[r2SCAN meta-GGA] Mo3CrRh11Pt (Pmm2): cell volume per atom = 14.0 Å³ per atom